First-principles data

Crystal & Symmetry & System & Method & Result \\
\hline
tetragonal zinc aluminum selenide & I$\bar{4}$2m, #121 & (110)-plane biaxial strain: +1% & HISS & lowest zone-centre optic mode frequency (negative when imaginary) 94.71 cm⁻¹ \\
rhombohedral CsRbK$_{2}$BeAs$_{2}$ & R3m, #160 & - & MACE-MPA-0 (machine-learned potential) & lowest zone-centre optic mode frequency (negative when imaginary) 27.68 cm⁻¹ \\
TlBiS2 & R3m & on the lattice of TlBiSe2 & HSE06 & lowest zone-centre optic mode frequency (negative when imaginary) 20.10 cm⁻¹ \\
tetragonal RhPdZnAl & P4mm, #99 & P = 3 GPa & N12 & lowest zone-centre optic mode frequency (negative when imaginary) 123.7 cm⁻¹ \\
rhombohedral Mg$_{2}$BiN & R$\bar{3}$m, #166 & - & r2SCAN & lowest zone-centre optic mode frequency (negative when imaginary) 44.60 cm⁻¹ \\
trigonal RbNiAsF$_{6}$ & P3, #143 & - & PBEsol & lowest zone-centre optic mode frequency (negative when imaginary) 72.27 cm⁻¹ \\
orthorhombic GeSi$_{5}$C$_{6}$ & Pmm2, #25 & - & r2SCAN & lowest zone-centre optic mode frequency (negative when imaginary) 178.1 cm⁻¹; average κ$_{L}$ at 300 K 195.0 W/m-K; isotropic average of the lattice thermal conductivity tensor at 300 K in the absence of isotopic disorder 238.3 W/m-K \\
rhombohedral NiB$_{4}$ & R$\bar{3}$m, #166 & - & MACE-MPA-0 (machine-learned potential) & lowest zone-centre optic mode frequency (negative when imaginary) 204.1 cm⁻¹ \\
monoclinic Ag$_{2}$CdSnS$_{4}$ & Pm, #6 & uniaxial [100] strain of +1.5% & PBEsol & lowest zone-centre optic mode frequency (negative when imaginary) 27.57 cm⁻¹ \\
rhombohedral In$_{3}$Al$_{2}$Sb$_{3}$As$_{2}$ & R3m, #160 & - & PET-OMat-S (machine-learned potential) & lowest zone-centre optic mode frequency (negative when imaginary) 26.75 cm⁻¹ \\
tetragonal Na$_{4}$H$_{3}$F & I4/mmm, #139 & - & SevenNet-0 (machine-learned potential) & lowest zone-centre optic mode frequency (negative when imaginary) 120.9 cm⁻¹ \\
cubic MgPdCuGa & F$\bar{4}$3m, #216 & - & HSE12s & lowest zone-centre optic mode frequency (negative when imaginary) 104.9 cm⁻¹ \\
trigonal Hg$_{3}$Ga$_{3}$S$_{3}$Te$_{2}$Se & P31m, #157 & - & LDA & lowest zone-centre optic mode frequency (negative when imaginary) -48.58 cm⁻¹ \\
hexagonal copper(III) fluoride & P6$_{3}$22, #182 & (10$\bar{1}$0)-plane biaxial strain: -1% & BLYP+D3(BJ) & lowest zone-centre optic mode frequency (negative when imaginary) 155.0 cm⁻¹ \\
trigonal CoPdAg$_{2}$In & P3m1, #156 & under biaxial strain of +2.4% in the (0001) plane, other dimensions fixed & PBEsol & lowest zone-centre optic mode frequency (negative when imaginary) 80.56 cm⁻¹ \\
RbCrS2 & R3m & +2% biaxial strain in the (10-10) plane, other dimensions held & HSE06 & lowest zone-centre optic mode frequency (negative when imaginary) 74.32 cm⁻¹ \\
monoclinic Mg$_{3}$ZnSi$_{2}$O$_{8}$ & Cm, #8 & - & PBEsol & lowest zone-centre optic mode frequency (negative when imaginary) 71.58 cm⁻¹ \\
trigonal TiMoTaSe$_{6}$ & P3m1, #156 & - & rVV10 & lowest zone-centre optic mode frequency (negative when imaginary) 21.10 cm⁻¹ \\
rhombohedral AlB$_{3}$As$_{4}$ & R3m, #160 & - & PBEsol & lowest zone-centre optic mode frequency (negative when imaginary) 66.93 cm⁻¹ \\
hexagonal lithium niobite & P6$_{3}$/mmc, #194 & (10$\bar{1}$0)-plane biaxial strain: -2% & PET-OMat-S+D3(BJ) (machine-learned potential) & lowest zone-centre optic mode frequency (negative when imaginary) 73.81 cm⁻¹ \\
half-Heusler MnCoTe & - & +3% [111] uniaxial strain, lateral dimensions fixed & r2SCAN & lowest zone-centre optic mode frequency (negative when imaginary) 170.5 cm⁻¹ \\
tetragonal Hf$_{4}$CuGa & I422, #97 & lattice parameters set to Ta$_{4}$CuGa values & r2SCAN & lowest zone-centre optic mode frequency (negative when imaginary) 75.86 cm⁻¹ \\
tetragonal Sc$_{3}$CoIn$_{2}$ & P4/mmm, #123 & (110)-plane biaxial strain: +2.4% & PET-OMat-S (machine-learned potential) & lowest zone-centre optic mode frequency (negative when imaginary) 63.48 cm⁻¹ \\
tetragonal Ta$_{3}$Se$_{2}$ & I4/mmm, #139 & - & r²SCAN+rVV10 & lowest zone-centre optic mode frequency (negative when imaginary) 52.04 cm⁻¹ \\
hexagonal Mn$_{5}$Fe & P$\bar{6}$2m, #189 & - & HSE06 & lowest zone-centre optic mode frequency (negative when imaginary) -773.2 cm⁻¹ \\
tetragonal B$_{2}$AsN & P$\bar{4}$m2, #115 & (001)-plane biaxial strain: +1% & SG4 & lowest zone-centre optic mode frequency (negative when imaginary) 296.9 cm⁻¹ \\
orthorhombic Tl$_{3}$NbO$_{4}$ & Imm2, #44 & - & PBEsol & lowest zone-centre optic mode frequency (negative when imaginary) 20.40 cm⁻¹; direction-averaged optical dielectric constant 5.284; mean long-wavelength refractive index 2.299 \\
tetragonal BaCuF$_{4}$ & P4/mbm, #127 & - & HSE06 & lowest zone-centre optic mode frequency (negative when imaginary) 37.11 cm⁻¹ \\
rhombohedral Na$_{2}$TiTeO$_{6}$ & R3, #146 & - & PBEsol & lowest zone-centre optic mode frequency (negative when imaginary) 156.0 cm⁻¹ \\
monoclinic Cd$_{2}$HgSeTe$_{2}$ & Cm, #8 & - & Stillinger-Weber (force field) & lowest zone-centre optic mode frequency (negative when imaginary) 55.98 cm⁻¹ \\
monoclinic ScPS$_{2}$ & Cm, #8 & - & PBEsol & lowest zone-centre optic mode frequency (negative when imaginary) 99.59 cm⁻¹ \\
cubic MgTiAuLi & F$\bar{4}$3m, #216 & - & rVV10 & lowest zone-centre optic mode frequency (negative when imaginary) 154.0 cm⁻¹ \\